DFT results

MgTaNi4 in F-43m was studied in r2SCAN, where its mean net atomic charge of Mg from Bader analysis equals 1.59 e, its mean net atomic charge of Ta from Bader analysis equals 1.00 e and its mean net atomic charge of Ni from Bader analysis equals -0.65 e.
Within r2SCAN, Sc2PtAl in Pmm2 is found to have a mean net atomic charge of Sc from Bader analysis of 1.50 e, a mean net atomic charge of Pt from Bader analysis of -2.38 e and a mean net atomic charge of Al from Bader analysis of -0.63 e.
Within r2SCAN, Hf2Ga5 in P4/mbm is found to have a mean net atomic charge of Hf from Bader analysis of 1.17 e and a mean net atomic charge of Ga from Bader analysis of -0.47 e.
Within r2SCAN, Ta2Be in I4/mcm is found to have a mean net atomic charge of Ta from Bader analysis of 0.20 e and a mean net atomic charge of Be from Bader analysis of -0.40 e.
Within r2SCAN+rVV10, NaInSnBr4 in P21/m is found to have a mean net atomic charge of Na from Bader analysis of 0.86 e, a mean net atomic charge of In from Bader analysis of 0.73 e, a mean net atomic charge of Sn from Bader analysis of 1.15 e and a mean net atomic charge of Br from Bader analysis of -0.69 e.
Within r2SCAN, Am2CrGa6 in Fm-3m is found to have a mean net atomic charge of Am from Bader analysis of 1.19 e, a mean net atomic charge of Cr from Bader analysis of 0.53 e and a mean net atomic charge of Ga from Bader analysis of -0.49 e.
Rb4TlLa3O8 in R-3m was studied in r2SCAN, where its mean net atomic charge of Rb from Bader analysis equals 0.81 e, its mean net atomic charge of Tl from Bader analysis equals 1.41 e, its mean net atomic charge of La from Bader analysis equals 2.06 e and its mean net atomic charge of O from Bader analysis equals -1.36 e.
Within r2SCAN, CaSnGeO5 in C2/c is found to have a mean net atomic charge of Ca from Bader analysis of 1.65 e, a mean net atomic charge of Sn from Bader analysis of 2.63 e, a mean net atomic charge of Ge from Bader analysis of 2.45 e and a mean net atomic charge of O from Bader analysis of -1.35 e.
Within r2SCAN, Ta2VRu in Fm-3m is found to have a mean net atomic charge of Ta from Bader analysis of 0.65 e, a mean net atomic charge of V from Bader analysis of 0.37 e and a mean net atomic charge of Ru from Bader analysis of -1.67 e.
CaLaCoO4 in I4mm was studied in r2SCAN+U, where its mean net atomic charge of Ca from Bader analysis equals 1.59 e, its mean net atomic charge of La from Bader analysis equals 2.10 e, its mean net atomic charge of Co from Bader analysis equals 1.51 e and its mean net atomic charge of O from Bader analysis equals -1.30 e.
CrIr8 in I4/mmm was studied in r2SCAN, where its mean net atomic charge of Cr from Bader analysis equals 1.14 e and its mean net atomic charge of Ir from Bader analysis equals -0.14 e.
Within r2SCAN, ZrIr4Zn2Ge in P4/mmm is found to have a mean net atomic charge of Zr from Bader analysis of 1.84 e, a mean net atomic charge of Ir from Bader analysis of -0.89 e, a mean net atomic charge of Zn from Bader analysis of 0.53 e and a mean net atomic charge of Ge from Bader analysis of 0.66 e.
Within r2SCAN+rVV10, As2OS2 in P-1 is found to have a mean net atomic charge of As from Bader analysis of 1.22 e, a mean net atomic charge of O from Bader analysis of -1.19 e and a mean net atomic charge of S from Bader analysis of -0.62 e.
Sr6ScGa(BO3)6 in R-3 was studied in r2SCAN, where its mean net atomic charge of Sr from Bader analysis equals 1.65 e, its mean net atomic charge of Sc from Bader analysis equals 2.16 e, its mean net atomic charge of Ga from Bader analysis equals 2.05 e, its mean net atomic charge of B from Bader analysis equals 2.40 e and its mean net atomic charge of O from Bader analysis equals -1.58 e.
Within r2SCAN+rVV10, C9H14N2O2S2 in P-1 is found to have a mean net atomic charge of C from Bader analysis of 0.43 e, a mean net atomic charge of H from Bader analysis of 0.07 e, a mean net atomic charge of O from Bader analysis of -1.19 e, a mean net atomic charge of N from Bader analysis of -1.25 e and a mean net atomic charge of S from Bader analysis of 0.01 e.
Within r2SCAN, TiPt4Al3 in Pmma is found to have a mean net atomic charge of Ti from Bader analysis of 1.56 e, a mean net atomic charge of Pt from Bader analysis of -1.91 e and a mean net atomic charge of Al from Bader analysis of 2.03 e.
Ba3FeUS6 in R-3c was studied in r2SCAN+rVV10, where its mean net atomic charge of Ba from Bader analysis equals 1.48 e, its mean net atomic charge of Fe from Bader analysis equals 1.13 e, its mean net atomic charge of U from Bader analysis equals 2.02 e and its mean net atomic charge of S from Bader analysis equals -1.26 e.
Within r2SCAN, Y2Pd6Sn in P-3m1 is found to have a mean net atomic charge of Y from Bader analysis of 1.81 e, a mean net atomic charge of Pd from Bader analysis of -0.68 e and a mean net atomic charge of Sn from Bader analysis of 0.47 e.
Ca5PdAg2 in Pbam was studied in r2SCAN, where its mean net atomic charge of Ca from Bader analysis equals 1.28 e, its mean net atomic charge of Pd from Bader analysis equals -2.45 e and its mean net atomic charge of Ag from Bader analysis equals -1.96 e.
Within r2SCAN, Sc2MgCoC in P4/mmm is found to have a mean net atomic charge of Sc from Bader analysis of 1.39 e, a mean net atomic charge of Mg from Bader analysis of 0.87 e, a mean net atomic charge of Co from Bader analysis of -1.04 e and a mean net atomic charge of C from Bader analysis of -1.77 e.
Within r2SCAN, Ru2AlB2 in I4/mmm is found to have a mean net atomic charge of Ru from Bader analysis of -1.06 e, a mean net atomic charge of Al from Bader analysis of 1.91 e and a mean net atomic charge of B from Bader analysis of 0.10 e.
Within r2SCAN+rVV10, AsTe3 in Cmmm is found to have a mean net atomic charge of As from Bader analysis of -0.04 e and a mean net atomic charge of Te from Bader analysis of 0.01 e.
Within r2SCAN, ZrIrPdAl in F-43m is found to have a mean net atomic charge of Zr from Bader analysis of 1.77 e, a mean net atomic charge of Ir from Bader analysis of -2.32 e, a mean net atomic charge of Pd from Bader analysis of -1.07 e and a mean net atomic charge of Al from Bader analysis of 1.62 e.
CuNb4Te2Se6 in C2/m was studied in r2SCAN+rVV10, where its mean net atomic charge of Cu from Bader analysis equals 0.53 e, its mean net atomic charge of Nb from Bader analysis equals 1.37 e, its mean net atomic charge of Te from Bader analysis equals -0.50 e and its mean net atomic charge of Se from Bader analysis equals -0.84 e.